Simulation summary

C(O) in hafnium oxide in Pca21 (O site in a shell of 4 Hf, mean radius 2.18 Å, charge states -1 and -2 with net moments of 1 μB and 0 μB respectively) was studied in DD-r²SCAN (remark: such values missed their lab check), where its emission FWHM at 0 K for electron capture in charge state -1 equals 0.50 eV and its emission linewidth at 0 K for hole capture by the -2 charge state equals 0.49 eV. Within DFT (r2SCAN), Au on Al's site in wurtzite AlN in P63mc (net spin 2 μB at charge 0 and 1 μB at charge -1) (remark: such values missed their lab check) is found to have an emission FWHM at 0 K for electron capture in charge state 0 of 0.42 eV and an emission linewidth at 0 K for hole capture by the -1 charge state of 0.41 eV. Pb(Ga) in beta-gallium oxide (Ga site in a shell of 6 O, mean radius 2.00 Å, charge states +1 and 0 with net moments of 0 μB and 1 μB respectively) was studied in hybrid DFT (HSE06) (remark: one charge is never the lowest (negative U); the host also self-traps holes; such values missed their lab check), where its emission linewidth at 0 K for hole capture by the 0 charge state equals 0.56 eV. Within HISS, the V(C)–O(C) complex in cubic diamond (carbon) (total spin moment of 3 μB in the -1 charge state and 2 μB in the -2 charge state) (remark: the spin is unsure; a lower electronic state was found; such values missed their lab check) is found to have an emission linewidth at 0 K for hole capture by the -2 charge state of 0.33 eV. The Mg(Si)–Ge(Si) complex in 4H-silicon carbide in P63mc (hk configuration on Si sites, total magnetic moment 1 μ_B for q = -1 and 0 μ_B for q = -2) was studied in DFT (r2SCAN) (remark: the pair isn't bound at some charges; such values missed their lab check), where its emission FWHM at 0 K for electron capture in charge state -1 equals 0.39 eV and its emission linewidth at 0 K for hole capture by the -2 charge state equals 0.27 eV. Within DD-r²SCAN, the N(i)–C(i) complex in diamond cubic silicon (total spin moment of 1 μB in the 0 charge state and 0 μB in the -1 charge state) (remark: such values missed their lab check) is found to have an emission FWHM at 0 K for electron capture in charge state 0 of 0.13 eV and an emission linewidth at 0 K for hole capture by the -1 charge state of 0.13 eV. As(O) in alpha-alumina (total spin moment of 0 μB in the +5 charge state and 1 μB in the +4 charge state) was studied in hybrid DFT (HSE06) (remark: it has rearranged away from the named sites; an unsure charge correction; such values missed their lab check), where its emission FWHM at 0 K for electron capture in charge state +5 equals 0.69 eV and its emission linewidth at 0 K for hole capture by the +4 charge state equals 0.68 eV. Within HISS, the H(i)–W(Hf) complex in HZO in Pc (total magnetic moment 1 μB for q = +2 and 2 μB for q = +1, metastable configuration at q = +1) (remark: the pair isn't bound at some charges; such values missed their lab check) is found to have an emission FWHM at 0 K for electron capture in charge state +2 of 0.58 eV. Interstitial C in monoclinic ZrO2 in P21/c (net spin 1 μB at charge +1 and 0 μB at charge 0) was studied in DD-r²SCAN (remark: one charge is never the lowest (negative U); the host also self-traps holes; such values missed their lab check), where its emission linewidth at 0 K for hole capture by the 0 charge state equals 0.66 eV. Within hybrid DFT (HSE06), Hg(Mg) in rocksalt magnesium oxide (total spin moment of 2 μB in the +2 charge state and 1 μB in the +1 charge state) (remark: such values missed their lab check) is found to have an emission FWHM at 0 K for electron capture in charge state +2 of 0.66 eV. Fe(i) in hexagonal gallium nitride (total spin moment of 5 μB in the +3 charge state and 4 μB in the +2 charge state) was studied in hybrid DFT (HSE06) (remark: such values missed their lab check), where its emission FWHM at 0 K for electron capture in charge state +3 equals 0.37 eV.